First-principles data

formula & symmetry & system & theory & remark & defect formation energy [eV] \\
\hline
ordered In$_{0.75}$Al$_{0.25}$As & Amm2 & neutral antisite indium on the aluminum sublattice, 32-atom supercell, referenced to the pure elements & r²SCAN+D3(BJ) & - & 0.3 \\
ordered W$_{0.25}$Mo$_{0.75}$SSe & Pmm2 & neutral selenium-site vacancy (next to 2 Mo and 1 W), 24-atom supercell, referenced to the pure elements & rVV10 & - & 2.8 \\
Na$_3$Ca$_3$InP$_4$ & P6$_3$mc & neutral antisite calcium on the sodium sublattice, 44-atom supercell, referenced to the pure elements & MACE-MPA-0 (machine-learned potential) & - & -1.0 \\
Ti$_2$ZnSb$_3$ & P$\bar{4}$m2 & neutral titanium-site vacancy, 24-atom supercell, referenced to the pure elements & DFT (PBEsol) & - & 2.3 \\
RuGa2Al6 & P31m & neutral Al vacancy (13-fold site), 27-atom cell, from the pure elements & vdW-DF-cx & doubtful: it includes the strain energy of another functional's geometry & 0.7 \\
La$_8$IrPt$_5$ & I$\bar{4}$ & neutral antisite iridium on the platinum sublattice (site 2 of 2), 28-atom supercell, referenced to the pure elements & r2SCAN meta-GGA & - & 0.7 \\
Ca9Sn3O2 & P-3m1 & neutral Sn vacancy (site 2 of 2), 28-atom cell, from the pure elements & r2SCAN meta-GGA & - & 4.2 \\
InGa$_5$As$_4$Sb$_2$ & P3m1 & neutral gallium-site vacancy (site 2 of 5), 36-atom supercell, referenced to the pure elements & HSE06 hybrid DFT & doubtful: it includes the strain energy of another functional's geometry & 2.6 \\
Fe3GeTe2 & P63/mmc & neutral Fe vacancy (10-fold site), 36-atom cell, from the pure elements & N12 & doubtful: it includes the strain energy of another functional's geometry & 0.9 \\
Ni$_2$AuGa & P4/mmm & neutral gold-site vacancy, 32-atom supercell, referenced to the pure elements & r²SCAN+rVV10 & - & 1.7 \\
K$_2$BeGeTe$_4$ & I$\bar{4}$ & neutral germanium-site vacancy, 32-atom supercell, referenced to the pure elements & vdW-DF-cx & doubtful: it includes the strain energy of another functional's geometry & 1.7 \\
Ti4AgCu3Al4 & Amm2 & neutral Al vacancy (next to 1 Ag, 2 Al, 3 Cu and 6 Ti), 36-atom cell, from the pure elements & r²SCAN+rVV10 & - & 2.6 \\